Calculated properties

Q: What does r²SCAN give for TaNiZn intermetallic [No. 51]?
A: The resistivity times mean free path along worst axis is 43.9 ×10⁻¹⁶ Ω m².

Task: estimate the r²SCAN result for La2Ag3Au2 intermetallic [No. 12].
Answer: resistivity times mean free path along worst axis 27.4 ×10⁻¹⁶ Ω m²

Task: estimate the r²SCAN result for NbRhZn intermetallic [No. 44].
Answer: resistivity times mean free path along worst axis 20.7 ×10⁻¹⁶ Ω m²

Task: estimate the r²SCAN result for La3Ag2Sn4 [C2/m].
Answer: resistivity times mean free path along worst axis 50.9 ×10⁻¹⁶ Ω m²

Q: What does r²SCAN give for BaSr6Mg [Amm2]?
A: The resistivity times mean free path along worst axis is 96.5 ×10⁻¹⁶ Ω m² and the spin polarisation of current is 13 %.

Task: estimate the r²SCAN result for ZrGa2Al intermetallic [No. 123].
Answer: resistivity times mean free path along worst axis 10.4 ×10⁻¹⁶ Ω m²

Task: estimate the r2SCAN+rVV10 result for the strontium gold antimonide Sr3Au2Sb2 [No. 12].
Answer: resistivity times mean free path along worst axis 79.6 ×10⁻¹⁶ Ω m²

Q: What does r²SCAN give for the yttrium aluminum silicide Y3Al2Si4 [No. 12]?
A: The resistivity times mean free path along worst axis is 23.4 ×10⁻¹⁶ Ω m².